Computed values

Calculations on interstitial Cl in amorphous In-Zn-O with an In/Zn atomic ratio of 1/3 (at a site where it rests at charge -1 as a chloride ion, with Cl bonded to Zn at 2.36 Å, Zn at 2.67 Å, Zn at 2.71 Å, Zn at 2.77 Å, Fermi level at the conduction band minimum, against ½Cl2) with HISS (remark: a learned potential made the glass; not checked against measurements; one site in one model; a lower form exists; includes a lasting rearrangement of the glass) yield an E<sub>form</sub>, charge state -1 of -0.86 eV. With HISS, we obtain for interstitial molecular O<sub>2</sub> in amorphous indium zinc oxide (In:Zn = 1:2) (at a site beside a void where it rests at charge 0 as a triplet O2 molecule, with O bonded to Zn at 2.25 Å, Zn at 2.41 Å, and O bonded to no metal, Fermi level at the conduction band minimum, against O2 gas) (remark: a learned potential made the glass; not checked against measurements, and a related check on crystals missed; without dispersion; one site in one model) an E<sub>form</sub>, charge state -2 of -0.57 eV. Calculations on SiH<sub>3</sub> adsorbed on Cl-precovered Ru(0001) with 6.9 Cl atoms per nm² (1.02 nm² cell) with RPBE//rev-vdW-DF2 (remark: the same calculation in rev-vdW-DF2 missed its lab check on clean surfaces) yield a formation energy referenced to gas-phase SiH<sub>4</sub> and H<sub>2</sub> of -0.16 eV and a shift in adsorption energy vs. the clean surface (positive if weaker) of 1.80 eV. With DFT (r2SCAN), we obtain for interstitial O near the interface of SiO2 on the polar faces of 4H-SiC (2.2 Å into the 4H-SiC from interface 2, the C face, (000-1), of 4H-SiC against SiO2, bonded to 3 Si at charge +2, bonded to 1 C + 2 Si at charge -2, Fermi level at the VBM of 4H-SiC, against O2 molecules) (remark: one site in one model; includes a wider rearrangement of the stack; the defect moves or rebonds away from this site; its depth differs with its charge; not checked against measurements) an E<sub>form</sub>(q = +2) of -2.17 eV. Calculations on hydrogen interstitial close to the amorphous La<sub>2</sub>O<sub>3</sub>/amorphous HfO<sub>2</sub> interface (1.2 Å into the amorphous La2O3 from interface 1, bonded to 1 O at charge +1, bonded to 3 La at charge -1, Fermi level at the VBM of amorphous La2O3, against H2 molecules) with HISS (remark: one site in one model; includes a wider rearrangement of the stack; not checked against measurements) yield an E<sub>form</sub>(q = +1) of -3.83 eV. Calculations on CH3O adsorbed on Ir(111) precovered with 1.9 acac per nm² (1.61 nm² cell, acac: acetylacetonate) with RPBE//rev-vdW-DF2 (remark: the same calculation in rev-vdW-DF2 missed its lab check on clean surfaces) yield a formation energy referenced to gas-phase CH<sub>4</sub>, H<sub>2</sub>O and H<sub>2</sub> of 1.93 eV. With HISS, we obtain for a near-interfacial O_i defect in the a-HfO<sub>2</sub>/single-layer MoS<sub>2</sub> heterostructure (0.1 Å into the monolayer MoS2 from interface 2, bonded to 3 Hf at charge +2, bonded to 3 Hf at charge -2, Fermi level at the VBM of monolayer MoS2, against O2 molecules) (remark: one site in one model; the defect moves or rebonds away from this site; not checked against measurements) an E<sub>form</sub>(q = +2) of -2.03 eV. With r2SCAN+rVV10//rev-vdW-DF2, we obtain for SiOCH3 adsorbed on Si-terminated ZrSi2(021) (axes c < a < b) (remark: the same calculation in rev-vdW-DF2 missed its lab check) a formation energy ΔE<sub>f</sub> with respect to gaseous CH<sub>4</sub>, H<sub>2</sub>O, SiH<sub>4</sub> and H<sub>2</sub> of -0.50 eV.